| formula | symmetry | system | theory | volume [Å³/atom] |
|---|---|---|---|---|
| tetragonal Ag2GaAlTe4 | I-4 | - | r2SCAN+rVV10 | 30 |
| monoclinic Bi4SeS5 | C2/m | - | r2SCAN+rVV10 | 28 |
| tetragonal TiRhPt2 | P4/mmm | - | r2SCAN | 15 |
| (Ti0.75V0.25)2GaC | P6_3/mmc | random alloy | r2SCAN | 13 |
| Al1.958Lu0.042O3 | R-3c | random alloy | r2SCAN | 9 |
| tetragonal Ba3Bi2O7 | I4/mmm | - | r2SCAN | 18 |
| NiPdAs | P-62m | - | r2SCAN | 14 |
| (Ba0.75Sr0.25)2CuO3 | Immm | random alloy | r2SCAN | 16 |
| Ba8Rh2Au3 | C2/m | - | r2SCAN | 43 |
| MgZnTe (Mg content 75%) | P6_3mc | random alloy | r2SCAN+rVV10 | 32 |
| tetragonal lead zirconate titanate 50/50 | P4mm | - | r2SCAN | 14 |
| MnCoAl2 | P4/mmm | - | r2SCAN | 12 |